With r2SCAN meta-GGA, we obtain for nickel selenide (NiSe) [P6₃/mmc, No. 194] a density of 7.05 g/cm³, an energy relative to competing phases of 38 meV per atom, an E_coh per atom of 3.90 eV atom⁻¹ and a total DOS at the Fermi energy of 0.05 per eV per atom. Measurements on NiSe (phase not stated) find a density of 7.2 g/cm³ (300 K) and a cohesive energy of 728 kJ/mol (heats of formation).
With r²SCAN+D3, we obtain for LuNO₄ [Aem2, No. 39] a density of 5.95 g/cm³ and an energy relative to competing phases of -60 meV per atom.
With r2SCAN meta-GGA, we obtain for potassium europium tin iodide (K₂EuSnI₆) [C2, No. 5] a density of 3.87 g/cm³, an energy relative to competing phases of 21 meV per atom and an E_coh per atom of 2.86 eV atom⁻¹.
With PBE0, we obtain for Sr3Sm2Zr4F28 [Cm] a density of 3.20 g/cm³ and an energy relative to competing phases of 27 meV per atom.
With r²SCAN+rVV10, we obtain for calcium hafnium oxide (CaHfO₃) [Pnma, No. 62] a density of 7.52 g/cm³, an energy relative to competing phases of 74 meV per atom and an E_coh per atom of 7.13 eV atom⁻¹.
With GGA-PBE, we obtain for perovskite ErO₃Sc a density of 7.03 g/cm³ and an energy relative to competing phases of 43 meV per atom.
With r²SCAN+U, we obtain for Co3F7 [P-1] a density of 4.07 g/cm³ and an energy relative to competing phases of 65 meV per atom.
Calculations on rubidium iron chloride (RbFe₂Cl₇) [P2₁, No. 4] with GGA-PBE yield a density of 2.00 g/cm³, an energy relative to competing phases of -13 meV per atom and an E_coh per atom of 3.16 eV atom⁻¹.